Computed values

Within r2SCAN with HSE06 band edges, In on Ba's site in Ba3In2O6 (space group I4/mmm) (site 2a at 0 0 0, in the growth that favours it most) is found to have a formation energy at the VBM for charge state +1 of -0.74 eV and a formation energy at the VBM for charge state 0 of 1.34 eV.
The C_N defect in tetragonal B1 Ca3 N3 (space group P4/mmm) (at (0, 0, 0.33), Wyckoff 2g, synthesis conditions most conducive to this defect) was studied in r2SCAN with HSE06 band edges, where its formation energy at the VBM for charge state 0 equals 1.16 eV and its formation energy at the VBM for charge state -1 equals 1.21 eV.